{"compound": "TiSnO4", "space_group": "Cmmm", "method": "r2SCAN meta-GGA", "average volume per atom [Å^3/atom]": 11.3}
{"compound": "RhBO3", "space_group": "R-3c", "method": "r2SCAN meta-GGA", "bulk modulus K [GPa]": 231}
{"compound": "FeCuAl", "space_group": "P4/nmm", "system": "(103) surface", "method": "r2SCAN meta-GGA", "work function [eV]": 4.75}
{"compound": "ZrFe3", "space_group": "P63/mmc", "method": "r2SCAN meta-GGA", "bulk modulus K [GPa]": 148}
{"compound": "Ti2Si", "space_group": "P-62m", "method": "r2SCAN meta-GGA", "E_f [eV/atom]": -0.71}
{"compound": "tau-Sc2Ni21B6", "method": "r2SCAN meta-GGA", "total magnetic moment per atom [μ_B/atom]": 0.04}
{"compound": "LiAlGeSe4", "space_group": "I-4", "method": "r2SCAN+rVV10", "elastic shear modulus [GPa]": 18, "E [GPa]": 46}
{"compound": "Sr2Mn2O5", "space_group": "Pbam", "method": "HSE06 hybrid DFT", "total magnetic moment per atom [μ_B/atom]": 0.00}